DFT results

When a shorted capacitor of polar (Pca21) Hf0.5Zr0.5O2 (001) between Ta-ended TaN(111) electrodes (6 cation planes thick, ordered alloy, rock-salt TaN strained to fit the film, abrupt single-domain model, polarization counted from cubic fluorite) is calculated with RPBE on r2SCAN+rVV10 geometries (remark: the same calculation in HSE06 missed its lab check; the film is so thin that its interfaces distort its middle; an electrode reconstructed), the n-type SBH (polarization away from the interface) is 0.93 eV, the electron barrier height for polarization directed toward the interface is 1.48 eV, the p-type Schottky barrier with polarisation pointing away from the interface is 3.29 eV and the hole Schottky barrier height with polarization pointing toward the interface is 2.73 eV.
When gas-phase NH3 activation by IrH(CO)3 through oxidative addition to yield IrH2(NH2)(CO)3 is calculated with r2SCAN-D4//ωB97X-D3(BJ) (remark: the same calculation in ωB97M-V missed its lab check on activation energies), the Δ‡H at 298 K (singlet PES, referenced to separated reactants) is 112.6 kJ/mol.
When gaseous In(O2CH)3 (name: tris(formato)indium) is calculated with binary-encounter-Bethe (BEB) theory on Hartree-Fock orbitals with an ωB97M-V threshold (remark: not checked against measurements), the total ionisation cross section σ_ion for 12 eV electrons is 0.154 Å², the total ionisation cross section σ_ion for 15 eV electrons is 1.22 Å², the total ionisation cross section σ_ion for 20 eV electrons is 3.64 Å², the total ionisation cross section σ_ion for 30 eV electrons is 8.55 Å², the total ionisation cross section σ_ion for 50 eV electrons is 13.9 Å² and the total ionisation cross section σ_ion for 70 eV electrons is 16.0 Å².
When the reactant complex of the gas-phase reaction Ru(C2H5)Cp(CO) + Si(OH)(OSiH3)3 → RuH(OSi(OSiH3)3)(C2H5)Cp(CO) (singlet; second reactant: a molecular model of a lone silanol; surface modeled: silica) is calculated with PW6B95-D3(BJ)//ωB97X-D3(BJ) (remark: not checked against measurements), the ΔH_298 with respect to the isolated reactants is -47.8 kJ/mol.